Simulation summary

[SCAN] Rh, (111)-oriented film, ≈9 Å thick, Rh → Cu substitution at the outermost Rh sites: electron work function = 4.72 eV